| compound | space group | case | theory | Ru magnetic moment [μB] |
|---|---|---|---|---|
| iridium | Fm-3m | Ru impurity on the (111) surface, ruthenium adatom in a threefold fcc hollow of the terrace, coverage of one atom per 8.1 Å of step, on unreconstructed vicinal (332) with terraces of width 12.5 Å and close-packed B steps exposing triangular microfacets | DFT (PBEsol) | 1.0 |